First-principles data

Compound, System, Theory, Remark, "Closest H···O contact, H of the molecule to O of the surface [Å]", "z(Ru, precursor) − z(top heavy atom, undisturbed layer) [Å]", net molecular charge in the adsorbed state (Bader partitioning) [e]
a-SiO2 (4.1 OH/nm²), "bis(ethylcyclopentadienyl)ruthenium adsorbed on a full inhibitor layer of hexamethyldisilazane (bound by SiMe3(NHSiMe3) + H* → SiC3H9* + SiC3H11N; 2.8 per nm²), 1.45 nm² cell", r2SCAN+rVV10, one patch of a glass that a learned potential made; the slab has a lower form, 2.44, 1.5, 0.00